Simulation summary

formula, case, functional, work function [eV], measured
cubic NbC, "(110) facet, 14.3 Å thick film", DFT-PBEsol, 3.99, NbC (Fm-3m): work function 4.02 eV (298 K)